Within r2SCAN, Te at the Σ5 (310)[001] symmetric tilt grain boundary in fcc Ag (one solute atom per 1.07 nm²) (remark: this method missed its lab check) is found to have an impurity segregation energy from substitutional solution in bulk silver, energetically most favourable site (negative if bound) of -0.65 eV.